r2SCAN+rVV10 run on cubic La2O3(110) covered by monoclinic NbAs2(001) (remark: this method failed a lab check: work of separation) finished: work of separation (WoS) = 1.61 J m⁻²
r2SCAN+rVV10 run on Cu3Au(111)/SnO2(110) interface (remark: this method failed a lab check: a work of adhesion's change between two substrates) finished: interfacial cleavage energy = 1.47 J m⁻², interfacial work of adhesion (bounded above by 2γ of the metal) = 1.47 J m⁻², Young's contact angle = 96 deg